Calculated properties

Zr2VSe6 (R-3) by rVV10 => density of states within about 0.2 eV of the Fermi level 0.568 states/eV per atom, spin polarisation near the Fermi level 80.16 %, shear modulus (Hill average) 20.38 GPa, Young's modulus (Hill average) 51.76 GPa, elastic constant C11 96.67 GPa, elastic constant C12 24.98 GPa
NbPd2 (1 0 0) surface (No. 139), slab thickness = 8.4 Å by r2SCAN+D3(BJ) => density of states within about 0.2 eV of the Fermi level 0.821 states/eV per atom
BaPtSi3 (1 0 0) surface (No. 107), slab thickness = 4.4 Å by DFT-HSE06 => density of states within about 0.2 eV of the Fermi level 0.399 states/eV per atom
Nb3Ge2 (1 0 0) surface (No. 127), slab thickness = 3.4 Å by DFT-r2SCAN => density of states within about 0.2 eV of the Fermi level 0.949 states/eV per atom
Sr2NiH5 (1 0 0) surface (No. 107), slab thickness = 5.2 Å by optB88-vdW => density of states within about 0.2 eV of the Fermi level 0.311 states/eV per atom
AuCu4 (0 1 0) surface (No. 71), slab thickness = 7.1 Å by BEEF-vdW => density of states within about 0.2 eV of the Fermi level 0.294 states/eV per atom
NiAl5 (1 1 0) surface (No. 123), slab thickness = 5.9 Å by r2SCAN+rVV10 (remark: doubtful) => density of states within about 0.2 eV of the Fermi level 0.439 states/eV per atom
BaCu2Al, (11-20) film, about 13 Å thick (on the ordered crystal's own axes), with La for the outermost Ba by WC => density of states within about 0.2 eV of the Fermi level 0.713 states/eV per atom
YCuBC (1 0 0) surface (No. 129), slab thickness = 3.5 Å by DFT (LDA) (remark: doubtful) => density of states within about 0.2 eV of the Fermi level 0.424 states/eV per atom
NiHfAs2 (1 0 0) surface (No. 129), slab thickness = 5.7 Å by DFT-r2SCAN => density of states within about 0.2 eV of the Fermi level 0.619 states/eV per atom
Co6Al5Ge (Cmmm), (010) surface, 12.0 Å film by DFT-r2SCAN => density of states within about 0.2 eV of the Fermi level 0.345 states/eV per atom, spin polarisation near the Fermi level 2.39 %, largest spin moment on one atom 1.128 μB
Au2AgInSb (11-20) surface (No. 156), slab thickness = 4.3 Å by r2SCAN+SOC => density of states within about 0.2 eV of the Fermi level 0.191 states/eV per atom
La4BBrCl4 (1 0 0) surface (No. 12), slab thickness = 8.6 Å by MS-PBEl => density of states within about 0.2 eV of the Fermi level 0.440 states/eV per atom
UVC2 (1 0 0) surface (No. 62), slab thickness = 11.0 Å by DFT-r2SCAN => density of states within about 0.2 eV of the Fermi level 0.700 states/eV per atom, spin polarisation near the Fermi level 34.04 %
Sc6Se2S3 (0 1 0) surface (No. 12), slab thickness = 16.4 Å by DFT-HSE06 => density of states within about 0.2 eV of the Fermi level 0.382 states/eV per atom
Sr2SnSb2 (P4/mbm), (100) surface, 16.4 Å film by r2SCAN+SOC (remark: doubtful) => density of states within about 0.2 eV of the Fermi level 0.266 states/eV per atom
Pt4NiGa (0 1 0) surface (No. 65), slab thickness = 11.1 Å by DFT-PBEsol => density of states within about 0.2 eV of the Fermi level 0.965 states/eV per atom, spin polarisation near the Fermi level -24.89 %, largest spin moment on one atom 0.637 μB
Pd5Se (0 1 0) surface (No. 12), slab thickness = 6.5 Å by r2SCAN+D3(BJ) => density of states within about 0.2 eV of the Fermi level 0.796 states/eV per atom
PdZrSb2, (100) film, about 8 Å thick (on the ordered crystal's own axes), with Bi for the outermost Sb by DFT (LDA) (remark: doubtful) => density of states within about 0.2 eV of the Fermi level 0.672 states/eV per atom
Ti3Ta (Imm2), (100) surface, 5.6 Å film by DFT-PBEsol => density of states within about 0.2 eV of the Fermi level 1.684 states/eV per atom
La3Pd6Zn2Al (10-10) surface (No. 164), slab thickness = 9.8 Å by HSEsol => density of states within about 0.2 eV of the Fermi level 0.479 states/eV per atom
Zr2GaC (No. 166) by DFT-r2SCAN => density of states within about 0.2 eV of the Fermi level 0.308 states/eV per atom, mean Fermi velocity 5.672 10⁵ m/s
SrLa4Te5 (1 0 0) surface (No. 139), slab thickness = 4.5 Å by DFT-PBEsol => density of states within about 0.2 eV of the Fermi level 1.337 states/eV per atom
TaW4Mo4 (1 0 0) surface (No. 139), slab thickness = 4.7 Å by DFT-HSE06 => density of states within about 0.2 eV of the Fermi level 1.320 states/eV per atom